Calculated properties

(100) CaPt2AlSi surface [P4/nmm], 12.4 Å slab | DFT (PBEsol) | DOS near EF (about ±0.2 eV) 0.477 states/eV per atom
NbMoSe4 [Pmma] | r2SCAN+D3(BJ) | DOS near EF (about ±0.4 eV) 0.519 states/eV per atom | shear modulus (VRH average) 29.03 GPa | E_Hill 72.44 GPa | polycrystalline Poisson's ratio ν (Hill average) 0.247